Calculated properties

TASK on r2SCAN+rVV10 geometries run on hexagonal 2H-MoSe2 (P63/mmc) with Se sites 2.08% occupied by F (6.7×10²⁰ dopants/cm³), no SOC, bulk layered, periodic neutral dopants at the undoped r2SCAN+rVV10 lattice constants, m site (remark: not checked against measurements; another form is close in energy, and other methods may prefer it) finished: F character of the CBM = 0.5 %, spin splitting at the bottom of the conduction band (E_minority − E_majority) = -0.019 eV